Simulation summary

| Formula | Case | Functional | Remark | Shortest O-Hf bond distance [angstrom] | O-Hf bond length (max) [angstrom] | O(surface)-Al(adsorbate) bond distance [angstrom] |
|---|---|---|---|---|---|---|
| bare monoclinic HfO2(001) | surface O atom (bonded to 2 Hf, and to Al of the adsorbate; 0.1 Å above the adsorbate-free surface's top heavy atom; one of 2 alike) beside reacted AlMe2(OiPr) (split into C4H10AlO (on Hf and O) and CH3 (on Hf)), coverage 0.95 per nm² | r2SCAN+rVV10 | the surface is metastable, as it has a lower form; other products may be lower | 2.11 | 2.19 | 1.81 |